Calculated properties

| formula | space group | system | method | remark | result |
|---|---|---|---|---|---|
| monoclinic HfO$_{2}$ | - | Sc–vacancy complex (Sc$_{\mathrm{Hf}}$–Va$_{\mathrm{O}}$), 4-coordinate O site, mean O–Hf bond length 2.20 Å, spin-only moments 0 μB (charge -1) and 1 μB (charge -2) | HSE06 | the pair isn't bound at some charges; from an extrapolated curve; such values missed their lab check | Franck–Condon shift d$_{FC}$ in charge state -2, from the geometry of charge state -1 0.66 eV; Huang–Rhys factor on the q = -2 potential energy surface, starting from the q = -1 structure 17 |
| diamond cubic Si | Fd$\bar{3}$m, no. 227 | Au–C complex (Au$_{\mathrm{Si}}$–C$_{\mathrm{i}}$), total magnetic moment 0 μB for q = -1 and 1 μB for q = -2 | DD-r²SCAN | the same atoms are lower as another defect; the spin is unsure; may be a broken-symmetry spin state; such values missed their lab check | Franck–Condon shift d$_{FC}$ in charge state -1, from the geometry of charge state -2 0.10 eV; Huang–Rhys factor on the q = -1 potential energy surface, starting from the q = -2 structure 4.4; effective phonon energy at charge -1, -1/-2 configuration coordinate 21 meV; Franck–Condon shift d$_{FC}$ in charge state -2, from the geometry of charge state -1 0.09 eV; Huang–Rhys factor on the q = -2 potential energy surface, starting from the q = -1 structure 4.2; effective phonon energy at charge -2, -1/-2 configuration coordinate 21 meV |
| 3C-SiC | - | Fe atom occupying a Si lattice site, total magnetic moment 3 μB for q = +1 and 4 μB for q = 0 | HSE06 | such values missed their lab check | Franck–Condon shift d$_{FC}$ in charge state +1, from the geometry of charge state 0 0.27 eV; Huang–Rhys factor on the q = +1 potential energy surface, starting from the q = 0 structure 4.2; effective phonon energy at charge +1, +1/0 configuration coordinate 55 meV; Franck–Condon shift d$_{FC}$ in charge state 0, from the geometry of charge state +1 0.30 eV; Huang–Rhys factor on the q = 0 potential energy surface, starting from the q = +1 structure 4.3; effective phonon energy at charge 0, +1/0 configuration coordinate 60 meV |
| wurtzite AlN | - | P atom occupying an Al lattice site, total magnetic moment 0 μB for q = 0 and 1 μB for q = -1 | r²SCAN | one charge is never the lowest (negative U); such values missed their lab check | Franck–Condon shift d$_{FC}$ in charge state 0, from the geometry of charge state -1 1.82 eV; Huang–Rhys factor on the q = 0 potential energy surface, starting from the q = -1 structure 29; effective phonon energy at charge 0, 0/-1 configuration coordinate 59 meV; effective phonon energy at charge -1, 0/-1 configuration coordinate 37 meV; luminescence band width at 0 K for capture of a hole by the defect with charge -1 0.55 eV |